We ran DLPNO-CCSD(T)/CBS//B3LYP-D4 plus ωB97M-V/SMD solvation on the aqueous oxidation of the Si-Si bond of SiH3-SiH3 (a cluster model of silicon) by H2O2 with HCl (3 further explicit waters, etchant at 1 mol/L, its parts already together, an alternative to the lowest path found, multistep oxidation) (remark: this method missed its lab check) and found that its Gibbs energy barrier at 25 °C (largest rise from the reactants or any minimum reached first) is 149.7 kJ/mol.